DFT results

[PBE] NiRhAs2Se6 in C2: near-Fermi-level density of states (DOS, window half-width ≈ 0.4 eV) = 0.473 states/eV per atom
[PBEsol] α-Ti3C2Si, oxygen-on-carbon substitution, 1/16 substitution: near-Fermi-level density of states (DOS, window half-width ≈ 0.4 eV) = 0.325 states/eV per atom
[PBE] MoN in P31c, oxygen-on-nitrogen substitution (site 2 of 2), 1/16 substitution: near-Fermi-level density of states (DOS, window half-width ≈ 0.4 eV) = 0.370 states/eV per atom
[r2SCAN] shandite-type Ni3Sn2S2 (remark: doubtful): near-Fermi-level density of states (DOS, window half-width ≈ 0.4 eV) = 0.446 states/eV per atom
[LDA] Ru2Rh3CoAl6 in Pmmm: near-Fermi-level density of states (DOS, window half-width ≈ 0.4 eV) = 0.339 states/eV per atom
[PBE] Al4Co3Ru in Im-3m: near-Fermi-level density of states (DOS, window half-width ≈ 0.4 eV) = 0.378 states/eV per atom, G_VRH = 123.1 GPa, isotropic Young's modulus in the Voigt–Reuss–Hill (VRH) scheme = 302.4 GPa, AlRu–AlCo mixing energy (Pm-3m endmembers as reference) = -14.9 meV per atom, Poisson's ratio (Voigt–Reuss–Hill average) = 0.229, aggregate compressional wave velocity VP = 7.287 km s⁻¹
[PBEsol] Al8C3Si3 in P-1, neutral silicon-site vacancy (7-fold site), 28-atom supercell: near-Fermi-level density of states (DOS, window half-width ≈ 0.4 eV) = 0.265 states/eV per atom
[PBEsol] Nb2AsP in Imm2, germanium-on-arsenic substitution, x_Ge = 20% (remark: doubtful): near-Fermi-level density of states (DOS, window half-width ≈ 0.4 eV) = 0.344 states/eV per atom
[PBEsol] Zr3CN in R3c: near-Fermi-level density of states (DOS, window half-width ≈ 0.4 eV) = 0.610 states/eV per atom
[LDA] AgCuNiSn in Pmm2: near-Fermi-level density of states (DOS, window half-width ≈ 0.4 eV) = 0.438 states/eV per atom
[r2SCAN] Nb4As3N in C2: near-Fermi-level density of states (DOS, window half-width ≈ 0.4 eV) = 0.233 states/eV per atom
[PBE] Ti2HfCN2 in P-3m1, neutral titanium-site vacancy, 24-atom supercell: near-Fermi-level density of states (DOS, window half-width ≈ 0.4 eV) = 0.186 states/eV per atom
[r2SCAN] Ti2WMoSi4 in Pmm2: near-Fermi-level density of states (DOS, window half-width ≈ 0.4 eV) = 0.405 states/eV per atom
[PBE] TaWSe4, iron-on-tantalum substitution in a sheet, 1/6 substitution (remark: doubtful): near-Fermi-level density of states (DOS, window half-width ≈ 0.4 eV) = 0.323 states/eV per atom
[SCAN] Au2PbP2 in Cmcm, neutral P-on-Au antisite (3-fold site), 30-atom cell: near-Fermi-level density of states (DOS, window half-width ≈ 0.4 eV) = 0.295 states/eV per atom
[LDA] Si3CGe2 in Cm, arsenic-on-germanium substitution (site 4 of 4), x_As = 25%: near-Fermi-level density of states (DOS, window half-width ≈ 0.4 eV) = 0.185 states/eV per atom